Calculated properties

H2 on freestanding 1L-WSe2, coverage 0.66 per nm², intact by HSE06-D3//r²SCAN+rVV10 (remark: not checked against measurements) -> ΔE_ads (negative means binding) -0.07 eV
Sc in place of Al paired with O in place of N at the 180° domain wall on (21-30) in wurtzite AlN, an IDB* with a kink every 2½ cells, whose step moves those kinks, charge +1, defect at (0.333, 0.667, 0) and (0.667, 0.333, 0) of the non-polar parent's cell, one defect per 82 Å² of wall by HSE06 on r²SCAN+rVV10 geometries (remark: not checked against measurements; uncorrected for its images' field, which can attract the wall) -> defect–domain-wall binding energy (positive = attractive) 0.232 eV, absolute domain-to-domain energy difference of the defect 0.000 eV
diamond cubic Si [#227], substitutional Co (Co_Si), charge 0, spin 1/2, about C3v symmetry, nucleus: Si with 4 Si at 2.34 to 2.36 Å, 3.91 Å from the atom with the most spin, mean of 3 alike by PBEsol on HSE06 geometries (remark: not fully relaxed; another electronic state than HSE06's; may be spin-contaminated; the isotropic part lacks core polarization) -> ²⁹Si Fermi contact term -23.6 MHz, silicon-29 dipolar hyperfine coupling constant (A∥ − A_iso)/2 -3.76 MHz
ordinary Si–O bond in the vicinity of the interface of amorphous SiO2 on amorphous InGaZnO4, 0.1 Å into the amorphous InGaZnO4 from interface 2, total charge 0, reaction: Si-O + H2O → Si-OH + H-O by HISS + transition-state theory with a kT/h prefactor (remark: one path at one site in one model; not checked against measurements) -> log10(k_f/s⁻¹) with zero-point energy correction at 125 °C -6.5, log10(k_f/s⁻¹) with zero-point energy correction at 400 °C 1.6
amorphous Al2O3 with 2.7 oxygen atoms per nm² of its clean surface exchanged for fluorine at 2 F per O, reaction O(surface) + F2(g) → 2 F(surface) + 1/2 O2(g), 1.11 nm² cell by r²SCAN+rVV10 (remark: not checked against measurements; a rebuilt layer, which a real surface needn't reach; one patch of a glass that a learned potential made; the slab may be too thin) -> average ΔE of reaction over the coverage range from zero to the present coverage -5.70 eV
gaseous CoOBr, name: bromooxocobalt by ωB97M-V//ωB97X-D3(BJ) -> spin degeneracy of the electronic ground state 5
dissociative electron ionisation of an isolated InOCl molecule giving neutral InCl, O⁺ and 2 outgoing electrons by r²SCAN-D4//ωB97X-D3(BJ) (remark: not checked against measurements) -> 0 K thermochemical threshold energy 16.06 eV
wet-etch reaction in which aqueous HF2⁻ breaks the Si-Si bond of silicon modeled as a SiH2(OH)-SiH(SiH3)2 cluster, 3 further explicit waters, etchant at 1 mol/L, associative path by ωB97M-V/SMD//B3LYP-D4 (remark: this method missed its lab check) -> relative Gibbs energy of the pre-reactive complex (25 °C, separated reactants as zero) 18.9 kJ/mol, free energy of the Si–F bond-forming transition state TS1 relative to the isolated reactants at 25 °C 49.7 kJ/mol, G_rel of the 1st intermediate (adduct, T = 25 °C, referenced to separated reactants) 29.0 kJ/mol, Gibbs free energy ΔG at 25 °C of the second transition state, in which the Si–Si bond breaks, referenced to infinitely separated reactants 39.2 kJ/mol, ΔG of the second intermediate vs. separated reactants (bond broken, new group bound to the center, 25 °C) 33.1 kJ/mol, free energy of the H-transfer transition state TS3 relative to the isolated reactants at 25 °C 36.7 kJ/mol
gaseous TiCpBr2⁻, triplet, anion of: dibromo(cyclopentadienyl)titanium by ωB97X-D3(BJ) -> ZPE correction 2.329 eV
m-phase Hf0.5Zr0.5O2 (P21/c) containing yttrium at 3.12% and tantalum at 3.12% of all cations, stress-free, one quasi-random Hf15Zr15YTaO64 cell by HSE06 (remark: not checked against measurements) -> calculated band gap (counting any defect levels) 5.22 eV
gaseous Sc(SiH3)Cl2, name: dichloro(silyl)scandium by ωB97M-V//ωB97X-D3(BJ) -> ΔE for cation relaxation from the neutral equilibrium structure to a rearranged structure -1.61 eV, energy of the relaxed anion relative to the anion at the neutral geometry -0.30 eV
clean Ru(0001) surface, Si atom (bonded to N and 3 C) of intact adsorbed SiMe3(NMe2), coverage 0.99 per nm² by r²SCAN on r²SCAN+rVV10 geometries -> Bader atomic charge q(Si) in the electronic ground state 2.84 e